r2SCAN meta-GGA gives intermetallic PdAg<sub>4</sub>Sn (010) (C2/m) (4.3 Å thick film) a calculated E<sub>g</sub> of 0.00 eV. DFT (PBEsol) predicts that intermetallic Au<sub>2</sub>SnBi<sub>2</sub> (P2<sub>1</sub>/m) has a lowest ω<sub>opt</sub>(Γ) (< 0 if imaginary) of 18.58 cm-1. r2SCAN+rVV10 predicts that Cd substituting for Fe in LiLa2FeO6 (R-3) (1 in 4) (remark: not the ground state) has a calculated largest eigenvalue gap in the neighborhood of the Fermi level of 0.582 eV and a calculated energy gap between occupied and unoccupied states of 0.000 eV. OFR2 predicts that an arsenic-for-bismuth substitution (AsBi) (next to 2 S and 4 Te) in Bi<sub>2</sub>Sb<sub>4</sub>STe<sub>8</sub> (P1) (substitution level 1/4) (remark: doubtful: it includes the strain energy of another functional's geometry) has a substitution energy of 0.76 eV. r2SCAN meta-GGA predicts that a neutral magnesium-site vacancy (VMg) (site 2 of 5) in magnesium zinc oxide Mg<sub>5</sub>Zn<sub>3</sub>O<sub>8</sub> (P3m1) (48-atom cell, chemical potentials of the pure elements) has a formation energy of 8.82 eV. r2SCAN+rVV10 predicts that the (11-20) surface of MgLa2MnO6 (R-3) (8.2 Å film) (remark: doubtful: it includes the strain energy of another functional's geometry) has a surface formation energy of 1.57 J/m². TM predicts that monoclinic NiCo<sub>2</sub>Se<sub>4</sub> (C2/m) (remark: doubtful: it includes the strain energy of another functional's geometry) has a formation energy per atom of -0.32 eV atom⁻¹. HSE12 predicts that PtSeTe (010) (P2<sub>1</sub>/m) (9.8 Å thick film) has a calculated E<sub>g</sub> of 0.00 eV. DFT-LDA gives Zr substituting for Sc (site 2 of 3) in Sc3HfC2Sb2 (P3m1) (1 in 12) a mean density of states in a window of roughly ±0.4 eV centred on E<sub>F</sub> of 0.457 states/eV per atom. PET-OMAD-S (machine-learned potential) gives a germanium-for-gallium substitution (GeGa) (next to 3 As and 1 Sb) in InGa<sub>4</sub>As<sub>3</sub>Sb<sub>2</sub> (R3m) (substitution level 1/12) a substitution energy of 0.89 eV. HSE06 hybrid DFT predicts that a neutral gallium-site vacancy (VGa) (9-fold site) in intermetallic SrRhGa<sub>6</sub> (P4/mmm) (32 atoms per supercell) has a mean density of states in a window of roughly ±0.4 eV centred on E<sub>F</sub> of 0.310 states/eV per atom. HSE06 hybrid DFT predicts that a (10-10)-oriented surface of tantalum manganese germanide TaMnGe (P-62m) (5.6 Å thick film) has a mean density of states in a window of roughly ±0.2 eV centred on E<sub>F</sub> of 0.482 states/eV per atom, a degree of spin polarisation around E<sub>F</sub> of -5.92 % and a largest atomic spin magnetic moment of 3.697 μ_B. DFT (PBEsol) gives a (100)-oriented surface of magnesium cadmium mercury sulfide MgCd<sub>2</sub>Hg<sub>2</sub>S<sub>5</sub> (Imm2) (8.2 Å thick film) a calculated E<sub>g</sub>^dir of 1.250 eV. r2SCAN+SOC gives intermetallic ScW (101) (P4/nmm) (11.8 Å thick film) a mean density of states in a window of roughly ±0.2 eV centred on E<sub>F</sub> of 1.125 states/eV per atom. DFT (PBEsol) gives a (0001) film of intermetallic TaNb<sub>2</sub>Co<sub>9</sub> (~12 Å thick, indexed on the ordered crystal's axes, outermost Co replaced by Al) a WF of 4.31 eV. DFT (PBEsol) gives InGa<sub>2</sub>N<sub>2</sub>As (010) (Imm2) (5.4 Å thick film) a mean density of states in a window of roughly ±0.2 eV centred on E<sub>F</sub> of 0.251 states/eV per atom.